Computed values

Zr4PdLi (P4/mmm) by PET-OMat-S (machine-learned potential) => compression modulus 64 GPa
monoclinic Be₃MgCd₂Se₆ (C2) by PET-MAD-S 1.6 (machine-learned potential) => compression modulus 60 GPa
K2CaZnSTe2 (Cm) by PET-OMat-S (machine-learned potential) => compression modulus 18 GPa
AuVS2 (R-3m) by PBEsol => compression modulus 116 GPa
hexagonal Mg₄IrCuSn₂ (P6̄m2) by PET-OMAD-S (machine-learned potential) => compression modulus 76 GPa
rhombohedral Zn₂Ga₂O₅ (R3m) by PBEsol => compression modulus 175 GPa
orthorhombic Cd₃SnSe₂Te₂ (Fmm2) by PBEsol => compression modulus 50 GPa
LaAuPdIn (R3m) by PBEsol => compression modulus 81 GPa
tetragonal FeCu₂In₄ (I4/mmm) by PBEsol (remark: not the ground state) => compression modulus 94 GPa
monoclinic Bi₄Te₄SeS (P2/m) by SevenNet-0+D3(BJ) (machine-learned potential) => compression modulus 41 GPa
tetragonal MgY₃GaSi (I4/mmm) by PET-OMAD-S (machine-learned potential) => compression modulus 57 GPa
trigonal CsPbBiCl₆ (P312) by LDA (remark: doubtful: it relaxed to a cell whose proportions differ from the given one's by over 8%) => compression modulus 12 GPa